[r2SCAN] BeB2O4 (Cc), no spin: theoretical minimum direct energy gap = 8.65 eV
[HSE06] Fe2OsAs6 (Pnnm): theoretical minimum direct energy gap = 1.59 eV
[HSE06] LuBiCl3F3 (P-6): theoretical minimum direct energy gap = 4.99 eV, density = 6.34 g cm⁻³, decomposition energy ΔE_d (compound minus competing phases) = 210 meV atom⁻¹
[r²SCAN+U] Mg2CoFeO4 (Imma): theoretical minimum direct energy gap = 1.91 eV
[PBEsol] ZnMnSe2 (P-4m2): theoretical minimum direct energy gap = 1.50 eV
[r²SCAN+U] Cr2V3F12 (P2): theoretical minimum direct energy gap = 0.73 eV
[HSE06] NaNiIO6 (P312): theoretical minimum direct energy gap = 3.36 eV
[r²SCAN+rVV10] Cu3PSeS3 (Pc): theoretical minimum direct energy gap = 1.21 eV
[r2SCAN] CsTiF5 (C2/m): theoretical minimum direct energy gap = 4.80 eV
[HSE06] NbO2I (Pnma): theoretical minimum direct energy gap = 1.90 eV
[r²SCAN+U] NaMnCl3 (R3c): theoretical minimum direct energy gap = 4.86 eV
[HSE06] YAlSiSe (P3m1): theoretical minimum direct energy gap = 1.42 eV, density = 3.88 g cm⁻³
[HSE06] LuAgOSe (R-3m): theoretical minimum direct energy gap = 1.07 eV
[PBE] KAuO2 (Pmmm): theoretical minimum direct energy gap = 1.57 eV
[r2SCAN] KLaTiReO6 (C2/m): theoretical minimum direct energy gap = 0.43 eV
[HSE06] Lu2HfH2O4 (P42/nmc): theoretical minimum direct energy gap = 4.16 eV